Simulation summary

Formula, System, Functional, Remark, Bond length O-Al [Å], Bond length O-In (to the adsorbate) [Å], Hydrogen-bond length from H to its acceptor (accepted from N) [Å], Hydrogen-bond length from H to its acceptor (accepted from O) [Å]
AlN(10-10) slab with each top Al terminated by a single OH and each top N by a single H, "surface O atom (bonded to Al, and to In of the adsorbate; accepting an H bond from N, accepting an H bond from O; level with the adsorbate-free surface's top heavy atom) beside the adsorbed product of the step O-H* + InMe3 → O-InMe2* + CH4, coverage = 1.08/nm2", r²SCAN+rVV10, "the surface is metastable, as it has a lower form; the product may have lower forms", 1.70, 2.07, 2.14, 2.25